Calculated properties

Formula & System & Functional & Remark & Result \\
\hline
Mo(110)-(2×1) with 0.5 ML of O in threefold hollow sites & surface Mo atom (bonded to O and 10 Mo, and to O of the adsorbate; 1.1 Å below the adsorbate-free surface's top heavy atom; one of 2 alike) beside intact adsorbed MoO2Cl2, 0.89 nm⁻² coverage & RPBE ΔSCF on r2SCAN+rVV10 geometries & its lab check passed, but had no case like this; partly dissociated, with a bond stretched by over 18% & Mo 3d5/2 BE (vs. EF, one-point calibration to experiment) 228.15 eV; ΔEB(Mo 3d5/2) relative to the substrate line 0.25 eV \\
OH/H-terminated Si(100)-(2×1) (one of each per dimer, all OH on the same side of the dimer row) & Mo atom (in ClMoO2; bonded to 2 O and Cl, and to O of the surface) of the adsorbed product of the step O-H* + MoO2Cl2 → O-MoO2Cl* + HCl, 0.85 nm⁻² coverage & PBEsol ΔSCF on r2SCAN+rVV10 geometries & its lab check passed, but had no case like this; its calibration, in a metal, may not carry over; the product may have lower forms; less sure, as electrons probably drifted into a level that the hole pulls down; functionals disagree widely; less sure for a transition metal in a compound & BE(Mo 3d5/2) relative to E_vac of the surface prior to adsorption (single-line experimental calibration) 235.70 eV \\
α-cristobalite SiO2(101) with 4.9 single silanols per nm² & Mo atom (in C10H24MoN3; bonded to 3 N, and to O of the surface) of the adsorbed product of the step O-H* + Mo(NtBu)2(NMe2)2 → O-Mo(NtBu)2(NMe2)* + HNMe2, coverage 0.61 per nm² & HSE06 ΔSCF on r2SCAN+rVV10 geometries & its lab check passed, but had no case like this; its calibration, in a metal, may not carry over; the product may have lower forms; less sure for a transition metal in a compound & BE(Mo 3d5/2) relative to E_vac of the surface prior to adsorption (single-line experimental calibration) 236.74 eV \\